CrBa₂S₄ (Pnma)
functional: r2SCAN+rVV10
mean Bader charge (Ba): 1.51 e
mean Bader charge (Cr): 1.34 e
mean Bader charge (S): -1.09 e

CrGaTl₂O₆ (C2/m)
functional: r2SCAN meta-GGA
mean Bader charge (Tl): 1.59 e
mean Bader charge (Ga): 2.01 e
mean Bader charge (Cr): 1.89 e
mean Bader charge (O): -1.18 e

Ga₂CuPt₄Mg (R-3m)
functional: r2SCAN meta-GGA
mean Bader charge (Mg): 1.64 e
mean Bader charge (Pt): -0.93 e
mean Bader charge (Cu): 0.38 e
mean Bader charge (Ga): 0.84 e

NaFeS2 (C2/m)
functional: r2SCAN+rVV10
mean Bader charge (Na): 0.88 e
mean Bader charge (Fe): 1.06 e
mean Bader charge (S): -0.97 e

FeTi3(PO4)6 (R3)
functional: r2SCAN+U
mean Bader charge (Fe): 2.09 e
mean Bader charge (Ti): 2.53 e
mean Bader charge (P): 3.92 e
mean Bader charge (O): -1.38 e

C₁₀H₇Cu₃I₂N₂S (C2/m)
functional: r2SCAN+rVV10
mean Bader charge (Cu): 0.46 e
mean Bader charge (C): 0.18 e
mean Bader charge (N): -1.31 e
mean Bader charge (H): 0.07 e
mean Bader charge (S): -0.21 e
mean Bader charge (I): -0.43 e

Mn₄LaSb₁₂ (Im-3)
functional: r2SCAN meta-GGA
mean Bader charge (La): 1.49 e
mean Bader charge (Mn): 0.55 e
mean Bader charge (Sb): -0.31 e

PuNa₂Cs₂S₄ (C2/m)
functional: r2SCAN+rVV10
mean Bader charge (Cs): 0.79 e
mean Bader charge (Na): 0.81 e
mean Bader charge (Pu): 1.98 e
mean Bader charge (S): -1.30 e